amorphous InGaZnO4, O atom (bonded to 1 In, 1 Ga and 1 Zn; 3.94 Å from the defect) at interstitial H (charge +1; as a hydroxyl; nearest metals Ga at 2.4 Å, Ga at 2.5 Å, In at 2.5 Å, In at 2.6 Å and Zn at 3.3 Å) | LAK on r2SCAN geometries (remark: such values missed their lab check; a learned potential made the glass) | quadrupole coupling C_Q of ¹⁷O: 3.21 MHz